Hf3NiSb7 (space group Pnma, orthorhombic) by r2SCAN -> ΔHf -0.4 eV atom⁻¹
La5NiTe2 (space group Pbam, orthorhombic) by r²SCAN+rVV10 -> N_5d(EF) of La in states/(eV·La atom) 1.12, N_4f(EF) of La in states/(eV·La atom) 0.13, N_3d(EF) of Ni in states/(eV·Ni atom) 0.47, N_5s(EF) of Te in states/(eV·Te atom) 0.010, N_5p(EF) of Te in states/(eV·Te atom) 0.081
Cs3MnH6 (space group Fm-3m, cubic) by r2SCAN -> mean Cs Bader volume 37.6 Å^3, mean Mn Bader volume 11.7 Å^3, mean H Bader volume 12.6 Å^3
Cs2LaCu3F12 (space group R-3m, rhombohedral) by HSE06 -> computed Eg 0.0 eV